DFT results

orthorhombic UIrSi in Pnma by DFT-r2SCAN → formation energy per atom -0.85 eV/atom